First-principles data

| formula | system | functional | final N_vac(Hf) | final N_vac(O) | number of displaced atoms remaining (interstitial, off-site or antisite) | number of same-species replacements | final PKA distance d_final from its starting site [angstrom] |
|---|---|---|---|---|---|---|---|
| HfO2 | O PKA, monoclinic baddeleyite structure, axes a < b < c, β = 99°, bonded to 4 Hf, 192-atom cell at 0 K, kicked along [0.99 -1 -0.94], 71° from pointing at a bonded neighbour, on a line that passes 0.1 Å from the O atom 3.6 Å ahead, one trajectory after a recoil of 14.3 eV | r²SCAN molecular dynamics | 0.00 | 1 | 2 | 2 | 3.6 |